{"formula": "hexagonal Mg(0001) on a cubic Na2Se(111) substrate", "xc": "r2SCAN+rVV10", "minimum interfacial distance [Å]": 2.71, "interfacial dipole energy [eV]": 1.26}
{"formula": "bcc Na(111) on a trigonal ZrSe2(0001) substrate", "xc": "r2SCAN+rVV10", "minimum interfacial distance [Å]": 2.83, "interfacial dipole energy [eV]": -2.58}
{"formula": "I41/amd TiO2(112) on P-4m2 Si3Ge(110) [diamond structure (100)]", "xc": "r2SCAN+rVV10", "minimum interfacial distance [Å]": 1.71, "interfacial dipole energy [eV]": 0.396}
{"formula": "Pnnm Pd2B(101) on P6322 BaAl2O4(10-10)", "xc": "r2SCAN+rVV10", "minimum interfacial distance [Å]": 1.32, "interfacial dipole energy [eV]": 2.93}
{"formula": "rhombohedral Pt3Te4(0001) on a hexagonal SrAs(10-10) substrate", "xc": "r2SCAN+rVV10", "minimum interfacial distance [Å]": 2.78, "interfacial dipole energy [eV]": 2.00}
{"formula": "trigonal SiTe2(0001) on a rhombohedral GeSb2Te4(0001) substrate, fit 2", "xc": "r2SCAN+rVV10", "minimum interfacial distance [Å]": 3.78, "interfacial dipole energy [eV]": 0.0401}
{"formula": "Pnma Ni2Si(001) on I4/mmm Ba4Sb2O(001)", "xc": "r2SCAN+rVV10", "minimum interfacial distance [Å]": 2.57, "interfacial dipole energy [eV]": 1.51}
{"formula": "face-centered cubic Ag(110) on a hexagonal MoTe2(0001) substrate, fit 2", "xc": "r2SCAN+rVV10", "minimum interfacial distance [Å]": 2.76, "interfacial dipole energy [eV]": 0.0692}
{"formula": "cubic MgAu(110) on an orthorhombic Sr2Nb2O7(010) substrate", "xc": "r2SCAN+rVV10", "minimum interfacial distance [Å]": 2.01, "interfacial dipole energy [eV]": 0.631}
{"formula": "L21 Co2MnGe(111) on a rhombohedral Bi2Se3(0001) substrate", "xc": "r2SCAN+rVV10", "minimum interfacial distance [Å]": 2.45, "interfacial dipole energy [eV]": -0.421}
{"formula": "NaCl-type HoS(100) on a tetragonal InGaP2(112) [zincblende (110)] substrate, fit 3", "xc": "r2SCAN+rVV10", "minimum interfacial distance [Å]": 2.76, "interfacial dipole energy [eV]": -2.50}
{"formula": "hexagonal NbSi2(0001) on a trigonal CaO2H2(0001) substrate", "xc": "r2SCAN+rVV10", "minimum interfacial distance [Å]": 2.21, "interfacial dipole energy [eV]": 2.81}
{"formula": "orthorhombic Ir2Si(001) on a tetragonal ZnCN2(110) substrate", "xc": "r2SCAN+rVV10", "minimum interfacial distance [Å]": 1.84, "interfacial dipole energy [eV]": -0.0624}
{"formula": "cubic TiN(100) on a tetragonal Ba2ZnN2(001) substrate, fit 2", "xc": "r2SCAN+rVV10", "minimum interfacial distance [Å]": 1.83, "interfacial dipole energy [eV]": 1.48}
{"formula": "fcc Au(111) on a rhombohedral Bi2Te3(0001) substrate", "xc": "r2SCAN+rVV10", "minimum interfacial distance [Å]": 2.75, "interfacial dipole energy [eV]": 0.812}
{"formula": "rhombohedral Ga2O3(01-12) on a trigonal SiO2(10-10) substrate", "xc": "r2SCAN+rVV10", "minimum interfacial distance [Å]": 1.64}
{"formula": "cubic TiN(100) on a rhombohedral RbDyS2(10-14) substrate", "xc": "r2SCAN+rVV10", "minimum interfacial distance [Å]": 2.48, "interfacial dipole energy [eV]": 0.292}
{"formula": "orthorhombic SrSn(010) on a cubic InSb(110) substrate", "xc": "r2SCAN+rVV10", "minimum interfacial distance [Å]": 3.09, "interfacial dipole energy [eV]": -2.25}
{"formula": "trigonal Ti2O(0001) on a rhombohedral Ca2AsI(0001) substrate", "xc": "r2SCAN+rVV10", "minimum interfacial distance [Å]": 2.71, "interfacial dipole energy [eV]": 0.697}
{"formula": "orthorhombic Pt3Ge2(100) on a cubic BeSe(110) substrate, fit 3", "xc": "r2SCAN+rVV10", "minimum interfacial distance [Å]": 2.29, "interfacial dipole energy [eV]": 0.337}
{"formula": "rhombohedral LiPb(11-20) on a L-Mg2NF(001) substrate", "xc": "r2SCAN+rVV10", "minimum interfacial distance [Å]": 2.05, "interfacial dipole energy [eV]": 1.00}
{"formula": "rock-salt InTe(110) on an orthorhombic KAuO2(011) substrate", "xc": "r2SCAN+rVV10", "minimum interfacial distance [Å]": 2.31, "interfacial dipole energy [eV]": 0.799}
{"formula": "tetragonal NbPd3(001) on a tetragonal Zn3P2(001) substrate", "xc": "r2SCAN+rVV10", "minimum interfacial distance [Å]": 2.38, "interfacial dipole energy [eV]": 0.254}
{"formula": "cubic Laves phase ScNi2(100) on a tetragonal HfO2(001) substrate", "xc": "r2SCAN+rVV10", "minimum interfacial distance [Å]": 1.99, "interfacial dipole energy [eV]": -0.0604}
{"formula": "α-Al(100) on a tetragonal K2MgH4(001) substrate", "xc": "r2SCAN+rVV10", "minimum interfacial distance [Å]": 3.91, "interfacial dipole energy [eV]": 0.842}
{"formula": "rhombohedral YOF(0001) on a SiO2(101) [P41212] substrate", "xc": "r2SCAN+rVV10", "minimum interfacial distance [Å]": 1.60, "interfacial dipole energy [eV]": -2.79}
{"formula": "cubic ScAl3(111) on a rhombohedral YOF(0001) substrate", "xc": "r2SCAN+rVV10", "minimum interfacial distance [Å]": 2.16, "interfacial dipole energy [eV]": 1.11}
{"formula": "hexagonal Co(10-10) on an orthorhombic SrCaSi(001) substrate", "xc": "r2SCAN+rVV10", "minimum interfacial distance [Å]": 2.38, "interfacial dipole energy [eV]": 2.55}
{"formula": "fcc Au(110) on a trigonal AlPO4(10-10) substrate, fit 2", "xc": "r2SCAN+rVV10", "minimum interfacial distance [Å]": 2.37}
{"formula": "Pnma Co2Si(001) on R-3 MgPdF6(01-12)", "xc": "r2SCAN+rVV10", "minimum interfacial distance [Å]": 1.61, "interfacial dipole energy [eV]": -2.98}
{"formula": "Pnma PtSi(101) on P-4m2 InGaAs2(112) [zincblende (110)]", "xc": "r2SCAN+rVV10", "minimum interfacial distance [Å]": 2.39, "interfacial dipole energy [eV]": 0.583}
{"formula": "Fm-3m Ag(111) on R-3c ScBO3(10-14)", "xc": "r2SCAN+rVV10", "minimum interfacial distance [Å]": 2.42, "interfacial dipole energy [eV]": 0.458}